## dipolar dissociation (DD) channel e⁻ + ZrH2F2 → H⁻ + [ZrHF2]⁺ + e⁻ (gas phase)
r2SCAN-D4//ωB97X-D3(BJ) results
remark: not checked against measurements
thermochemical threshold energy at 0 K: 10.06 eV

## gas-phase ion-pair formation e⁻ + Ta(NEt)H3 → Ta(NEt)H2⁺ + H⁻ + e⁻
ωB97M-V//ωB97X-D3(BJ) results
remark: not checked against measurements
thermochemical threshold energy at 0 K: 9.71 eV